Calculated properties

Si2Cl6* dissociation into SiCl2SiCl3* and Cl* on Si-terminated NiSi2(111) with 15.6 preadsorbed Ni atoms per nm², slab cell with a surface area of 1.15 nm² by harmonic transition-state theory on optB88-vdW//rev-vdW-DF2 (remark: the same calculation in rev-vdW-DF2 missed its lab check on clean surfaces' barriers; the saddle is mainly another motion than the bond's breaking; may be too fast, as any rise to the separated fragments isn't counted) → log10 of the forward rate constant in s⁻¹ at 200 °C 10.1, log10 of the forward rate constant in s⁻¹ at 300 °C 10.5, log10 of the forward rate constant in s⁻¹ at 400 °C 10.7, reactive sticking coefficient at 300 °C (log10) 0.0
reaction Ru(PhEt)(chd)* → Ru(PhEt)* + chd* on Ru(0001) precovered with 0.6 PhEt per nm², 1.59 nm² cell, PhEt: ethylbenzene, chd: 1,3-cyclohexadiene by harmonic transition-state theory on optB88-vdW//rev-vdW-DF2 (remark: the same calculation in rev-vdW-DF2 missed its lab check on clean surfaces' barriers; the barrier may be too high, as the path starts above the reactants' lowest state; may be too fast, as any rise to the separated fragments isn't counted; further bonds break past the saddle) → log10 of the forward rate constant in s⁻¹ at 200 °C -25.1, log10 of the forward rate constant in s⁻¹ at 300 °C -18.2, log10 of the forward rate constant in s⁻¹ at 400 °C -13.3, log10 γ (reaction probability per gas-phase collision with the surface, no blocking by the layer, 300 °C) -21.7